| Crystal | Symmetry | System | Method | Remark | DOS within ~0.2 eV of E_F [states/eV per atom] |
|---|---|---|---|---|---|
| Al₂Ir | P6̄2m | (101̄0) face, 6.1 Å film | DFT-r2SCAN | doubtful | 0.438 |